Within r²SCAN, a (010)-oriented Ti6CoCu5 surface in Cmm2 (thickness t = 19.4 Å) is found to have a DOS within ~0.2 eV of EF of 0.658 states/eV per atom.
a (100)-oriented Zr8Au surface in I4/mmm (thickness t = 9.6 Å) was studied in HSE, where its DOS within ~0.2 eV of EF equals 0.871 states/eV per atom.